Simulation summary

| formula | system | functional | remark | oxygen-17 quadrupolar coupling C_Q [MHz] |
|---|---|---|---|---|
| amorphous InGaZnO4 | O atom (bonded to 2 In, 1 Ga and 1 Zn; to 2 In and 1 Zn without the defect; 2.42 Å from the defect) at an O vacancy (charge +2; the missing O was bonded to 1 In, 1 Ga and 2 Zn; nearest metals Ga at 2.0 Å, Zn at 2.1 Å, Zn at 2.2 Å, In at 2.4 Å and Ga at 3.5 Å) | HSE06 on r²SCAN geometries | such values missed their lab check; a learned potential made the glass | 2.83 |